Calculated properties

Task: estimate the PBEsol ΔSCF on r2SCAN geometries result for a Cl dopant on an O site complexed with a Be dopant on a Ga site in β-gallium oxide (charge +2, on the O site with 3 Ga at 1.84 to 1.94 Å and the Ga site with 4 O at 1.84 to 1.87 Å, atom: Be with 3 O at 1.57 to 1.62 Å and 1 Cl at 2.31 Å, part of the defect) (remark: such values missed their lab check, which had only other elements; the ground state's spin is unsure).
Answer: core-level Be 1s binding-energy shift (relative to Be on Ga's site at charge -1) 1.20 eV